Simulation summary

According to SOGGA, CdIn4As4Se(11-20) in No. 160 (6.5 Å thick film) has an EA of 4.5 eV.
At the rev-vdW-DF2 level, a 2D sheet of GeSb2SeTe3 in No. 6 (1 layer thick) (remark: doubtful) shows an EA of 5.2 eV.
At the HSE06 level, PbCd2SeTe2(010) in No. 8 (4.5 Å thick film) shows an EA of 3.2 eV.
At the LDA level, a sheet of PbAt2 in P63mc (4 layers) shows an EA of 4.4 eV.
According to LDA, a 2D sheet of HfSe2 has an EA of 5.2 eV.
At the HSE06 level, a slab model of the (010) surface of ordered GaP0.5As0.5 (film thickness ca. 14 Å, Miller–Bravais indices {11-20} in the hexagonal parent, Sb substitution at the outermost As positions) shows an EA of 4.0 eV.
At the PBEsol level, BaGaAlTe4(100) in No. 125 (8.4 Å thick film) shows an EA of 3.8 eV.
At the r²SCAN+D3(BJ) level, a 2D sheet of Bi2Sb4SeTe8 in No. 12 (N = 2 layers) shows an EA of 4.3 eV.
According to HSE06, YS2(010) in No. 12 (4.3 Å thick film) has an EA of 3.0 eV.
At the PBEsol level, KMoPO5Cl(100) in No. 129 (9.7 Å thick film) shows an EA of 4.6 eV.
According to SCAN, Cd2HgS3(11-20) in No. 156 (6.2 Å thick film) has an EA of 4.3 eV.
At the HSE06 level, Bi2O2S(001) in No. 58 (7.6 Å thick film) shows an EA of 3.0 eV.
At the N12-SX level, RbTlI2(10-10) in No. 166 (4.3 Å thick film) shows an EA of 3.1 eV.
At the PBEsol+D3 level, a neutral Se-on-Ga antisite (next to 1 Ga, 1 S and 2 Se) in a sheet of Ga2SeS (32-atom cell) (remark: doubtful) shows an EA of 5.0 eV.
At the PBEsol level, the (11-20) surface of Hg3ZnSe2Te2 in R3m (11.0 Å film) shows an EA of 4.5 eV.
According to r²SCAN+D3(BJ), a sheet of InSiS3 in C2/m (2 layers) has an EA of 4.3 eV.
At the PBEsol level, the (11-20) surface of RbTlS in P3m1 (6.4 Å film) shows an EA of 2.4 eV.
At the PBEsol level, tetragonal CsAgCl2(001) (9.7 Å thick film) shows an EA of 2.8 eV.
According to rev-vdW-DF2, a 2D sheet of Hf2Zr2TiSe10 in No. 8 (N = 2 layers) has an EA of 5.5 eV.
According to HISS, KAsF6(11-20) in No. 166 (11.2 Å thick film) has an EA of 2.8 eV.
At the r2SCAN level, a 2D sheet of HfZrSnSe6 shows an EA of 5.7 eV.
At the r2SCAN level, the (100) surface of SrCrMn2F8 in Cmmm (7.0 Å film) (remark: not the ground state) shows an EA of 3.1 eV.
At the r²SCAN+D3(BJ) level, RhAsS(001) in No. 198 (5.8 Å thick film) shows an EA of 4.7 eV.
At the r2SCAN level, MgCd2S3(010) in No. 36 (7.1 Å thick film) shows an EA of 3.8 eV.